formula  space group  theory  remark  mixing energy relative to BaCa2Al and BaCa2Pb in the Cmcm structure [meV per atom]
AlBa4Ca8Pb3  Cm, #8  HSE06  doubtful: it includes the strain energy of another functional's geometry  3.156